Computed values

compound, space group, theory, remark, result, lab value
Cs2MgSn3Se8, P212121, DFT-HSE06, it relaxed far from the starting structure, formation energy per atom -0.9 eV/atom, -
BaLa2In2Se7, Pbam, HSE06+D3, -, formation energy per atom -1.7 eV/atom, -
CsCl-type cesium bromide, Pm-3m, DFT (LDA), -, optical permittivity ε_opt 3.38, electronic permittivity = 2.78
post-perovskite calcium iridate, -, DFT-r2SCAN, -, formation energy per atom -1.9 eV/atom, -